DFT results

compound, case, functional, remark, result
otherwise bare Si(001)-2×1 with a single-atomic-layer Ge termination, "reaction SiH2* → SiH* + H* (decomposition of an adsorbed fragment; the group's H moves to a surface Ge atom that is two bonds from its site) bridging the two atoms of one dimer (Ge and Ge), 2.36 nm² supercell", transition-state theory on r2SCAN+rVV10, this method missed its lab check on barriers; the path was followed in a higher electronic state, "log₁₀ of the first-order rate constant for barrier crossing at 400 °C, in s⁻¹ 3.5; log₁₀ of the first-order rate constant for barrier crossing at 600 °C, in s⁻¹ 5.7; log₁₀ of the first-order rate constant for barrier crossing at 800 °C, in s⁻¹ 7.0; log₁₀ of the first-order rate constant for barrier crossing at 1000 °C, in s⁻¹ 7.9"
(110)-oriented silicon in which every top surface atom carries one H atom, "etch step (*Si)(*SiH)2SiF + HF(g) + HF(g) → (*SiH)2SiF2 + *SiH + HF(g) (HF breaking the Si-Si back bond, with a second HF as the proton's relay), cell area 1.25 nm²", transition-state theory on rev-vdW-DF2//r2SCAN+rVV10, r2SCAN+rVV10 missed its lab check on barriers, log10(k/s⁻¹) for barrier crossing from the adsorbed state at 25 °C -16.3; log10(k/s⁻¹) for barrier crossing from the adsorbed state at 250 °C -3.9; log10(k/s⁻¹) for barrier crossing from the adsorbed state at 600 °C 2.8
amorphous SiO2 with 4.1 OH per nm², "reaction O-H* + O-Si(SiCl3)Cl2* → (O)2Si(SiCl3)Cl* + HCl (later ligand exchange; following O-H* + Si2Cl6 → O-Si(SiCl3)Cl2* + HCl; the grafted Si is bonded to one O of the surface; SiCl3 = trichlorosilyl), 1.45 nm² cell", transition-state theory on rev-vdW-DF2//r2SCAN+rVV10, r2SCAN+rVV10 missed its lab check on barriers; may be largely strain; one patch of a glass that a learned potential made, "log₁₀ of the first-order rate constant for barrier crossing at 100 °C, in s⁻¹ -9.4; log₁₀ of the first-order rate constant for barrier crossing at 200 °C, in s⁻¹ -4.9; log₁₀ of the first-order rate constant for barrier crossing at 300 °C, in s⁻¹ -2.0; log₁₀ of the first-order rate constant for barrier crossing at 400 °C, in s⁻¹ 0.0"